Calculated properties

compound, symmetry, case, method, remark, emission width at 0 K (hole capture at charge +1) [eV]
monoclinic HfO2, P21/c, "C on O's site next to a vacancy of O, on the O site with 4 Hf neighbours at a mean 2.20 Å and the O site with 3 Hf neighbours at a mean 2.08 Å, net spin 0 μB at charge +2 and 1 μB at charge +1, in a metastable form at charge +1", HSE06 hybrid DFT, it has rearranged away from the named sites; one charge is never the lowest (negative U); one vibration describes it poorly; the host also self-traps holes; such values missed their lab check, 0.49